transition-state theory on rev-vdW-DF2//r²SCAN+rVV10 (no better than guessing on published processes) predicts that the initial uptake of HfCl4 after the inhibitor 3-hexyne (100 Pa; a layer with a one-molecule gap in each cell wherever it stays) on clean Cu(111) surface versus an a-HfO₂ surface with 6.7 OH groups per nm² (partial pressure of the precursor: 10 Pa) (remark: this method missed its lab check on sticking probabilities; first steps on ideal surfaces, not a film's selectivity; one patch of a glass that a learned potential made; the limits are for a further step that takes 1 s or no time; this approach missed its lab check on selectivity; uptake on HfO2 may be too high) has a lower bound on the base-10 logarithm of the uptake rate on Cu(111) relative to HfO₂ at 150 °C of -8.8, a lower bound on the base-10 logarithm of the uptake rate on Cu(111) relative to HfO₂ at 350 °C of -11.1, an upper bound of log_10(r_Cu(111)/r_HfO₂), r = uptake rate, at 150 °C of 0.0 and an upper bound of log_10(r_Cu(111)/r_HfO₂), r = uptake rate, at 350 °C of -0.1.